Calculated properties

| Formula | Space group | System | Method | Remark | Result |
|---|---|---|---|---|---|
| hexagonal Al₅C₃N | P6₃/mmc, No. 194 | - | r²SCAN | - | total magnetic moment per atom 0.00 μB per atom |
| NaTiO(PO4) | P21/c | - | r²SCAN | - | E_f -2.81 eV atom⁻¹ |
| orthorhombic TiMoB₂ | Amm2, No. 38 | - | r²SCAN | - | E_f -0.86 eV atom⁻¹ |
| monoclinic NaAg₃Th₂O₆(100) surface | C2/m, No. 12 | - | r²SCAN | - | IP 4.89 eV |
| Ba4Ge2Te3 | F-43m | (210) surface | r²SCAN+rVV10 | - | γ_surf 0.29 J m-2 |
| Mn2FeRh4Sb | I41/amd | (103) surface | r²SCAN | - | WF 4.32 eV |
| Hf17Ge18 | P21 | - | r²SCAN | - | density 11.09 g/cm³; ΔE vs. competing phases 37 meV atom⁻¹; cohesive energy per atom 5.72 eV atom⁻¹; N(EF) 0.32 per eV per atom |
| Ga3AsSe3 | Pmm2 | - | derived from a search for surface states (r²SCAN+rVV10) | - | surface-to-bulk band gap ratio (semilocal DFT) 100 % |
| orthorhombic SrPb₂S₃(130) surface | Immm, No. 71 | - | r²SCAN+rVV10 | - | IP 4.51 eV |
| monoclinic Y₁₁MnGa₂₀O₄₈ | C2, No. 5 | - | r²SCANh | the magnetic order is undecided | total magnetic moment per atom 0.05 μB per atom |
| Ca17PbO18 | P4/mmm | - | HSE | - | calculated VBM–CBM gap 2.99 eV |
| rhombohedral RbTbS₂(101̄4) surface | R3̄m, No. 166 | - | r²SCAN | - | γ_surf 0.40 J m-2 |
| V3Ni10Ga | C2/m | (001) surface | r²SCAN | - | γ_surf 1.88 J m-2 |
| cubic ThW₂ | Fd3̄m, No. 227 | - | r²SCAN | - | mean surface energy of the equilibrium morphology 2.20 J m-2; Wulff shape flatness 1; elongation of the Wulff polyhedron 1; sphericity of the Wulff shape 0.98; formation energy at a particle size of 5 nm 0.586 eV atom⁻¹ |
| hexagonal BaCuAu | P6₃/mmc, No. 194 | - | r²SCAN | - | surface energy γ of the lowest-energy face in its most stable termination 0.43 J m-2; work function ϕ of the energetically favoured termination of the easiest-to-form crystal face 2.22 eV |
| orthorhombic Pb₃SnTe₄ | Pmm2, No. 25 | - | r²SCAN+rVV10 | - | bulk modulus B 40 GPa |
| hexagonal EuCo₅ | P6/mmm, No. 191 | - | r²SCAN | - | calculated VBM–CBM gap 0.00 eV |
| cubic Y₄C₃ | I4̄3d, No. 220 | - | HSE | - | calculated VBM–CBM gap 1.14 eV |
| tetragonal Tl₂SrTi₂O₆ | I4/mmm, No. 139 | - | GGA-PBEsol | - | calculated VBM–CBM gap 1.83 eV |
| W2SiSe6 | Aem2 | - | r²SCAN | - | calculated smallest direct band-gap energy Eg,dir 1.62 eV |
| tetragonal Co₃Cu₆Ag₂Au₂Al₆ | I4/mmm, No. 139 | - | r²SCAN | the magnetic order is undecided | maximum local magnetic moment 0.82 Bohr magnetons; magnetisation μ0M 0.03 T; modulus of the electron spin polarization P(EF) 6 %; E(lowest non-FM order) − E(FM) -2 meV per magnetic atom |
| orthorhombic WMo₂Ni₃Pd₃ | Pmmn, No. 59 | - | r²SCAN | - | E_f -0.02 eV atom⁻¹ |
| monoclinic Co₃Ni₂Pd | C2/m, No. 12 | - | r²SCAN | - | maximum local magnetic moment 1.99 Bohr magnetons; magnetisation μ0M 1.26 T; modulus of the electron spin polarization P(EF) 69 %; E(lowest non-FM order) − E(FM) 22 meV per magnetic atom |
| monoclinic ZnBe₄Se₅ | P2₁, No. 4 | - | r²SCAN+rVV10 | - | smallest principal effective mass of holes 0.73 m0; hole effective mass in the heaviest direction 1.23 m0; depth of the highest opposite-spin valence state below the valence band maximum 0.00 eV; vertical energy spacing from the valence band edge to the next band below 0.00 eV |